InGaZnO4 (indium gallium zinc oxide) [P2/m], Ir_Ga, Ga and Zn ordered in rows, charge +1, spin 1/2, about Cs symmetry, nucleus: Ir with 5 O at 1.89 to 2.06 Å, part of the defect and with the most spin; hybrid DFT (HSE06); Voronoi spin population of the atom: 0.653 electrons; local s-channel spin population (PAW-sphere projection): 0.030 electrons; atomic p spin population ρp (PAW sphere): 0.010 electrons; d-projected spin magnetization within the atom's PAW sphere: 0.621 electrons; atomic f spin population ρf (PAW sphere): 0.001 electrons
diamond cubic Si [Fd-3m], Zn_Si–F_i pair, charge 0, spin 1/2, about Cs symmetry, nucleus: Si with 4 Si at 2.35 to 2.36 Å, 3.68 Å from the atom with the most spin; DD-PBE0 on HSE06 geometries; Voronoi spin population of the atom: 0.042 electrons
SiO2(101) (α-cristobalite, single SiOH: 4.9 nm⁻²), C atom (in C3H9NSi; bonded to 3 H and N; one of 2 alike) of the adsorbed product of the step O-SiMe2(NMe2)* + H → O-SiMe(NMe2)* + CH4 (earlier: SiMe2(NMe2)2 binds at O-H and loses NMe2 as HNMe2), surface concentration Γ = 0.61 nm⁻²; r2SCAN on r2SCAN+rVV10 geometries (remark: the product may have lower forms); ground-state q_Bader(C): 0.32 e; Bader charge on C in the core-hole state, including the charge of the hole: -0.79 e; number of electrons gained by the adsorbate on core-hole formation from Bader analysis, which overestimates the charge transfer: 0.08; initial-state ΔBE(C 1s) range across like atoms (max − min): 0.32 eV
reaction Ru(cymene)(chd)* → Ru(cyclo[C(C(CH3)2)CHCHC(CH3)CHCH])(chd)* + H* on Ru(0001), chd: 1,3-cyclohexadiene, cymene: p-cymene; harmonic transition-state theory on RPBE//rev-vdW-DF2 (remark: a bond is so stretched that an adsorbate may be little more than its pieces); log10 of the reverse rate coefficient in s⁻¹ per surface site at 300 °C, for unit coverages of the reacting species: -2.3
regular As-As bond near the Al2O3/As-terminated In0.5Ga0.5As(001) interface, 1.2 Å into the In0.5Ga0.5As from interface 2, the lower As-terminated (001) face of In0.5Ga0.5As against Al2O3, at a site bonded to 1 Al + 1 As + 1 Ga + 1 In; hybrid DFT (HSE06) (remark: one site in one model); net magnetic moment (spin only) in charge state 0: 0.00 μ_B; shortest As-As distance across the vacancy in charge state 0: 2.47 angstrom
a 6-atom Bi cluster on bare monoclinic HfO2(-111), lowest heaped or upright form; r2SCAN+rVV10; shortest Bi-Bi bond length in the cluster: 2.94 angstrom; shortest distance to a surface O atom: 2.22 angstrom; total Bader charge of the cluster: 0.25 e; Hirshfeld net spin population N↑ − N↓ of the cluster: 0.0 μ_B; cluster–support adhesion energy, E_adh (gas-phase cluster fixed in the adsorbed geometry as reference, positive for binding): 2.45 eV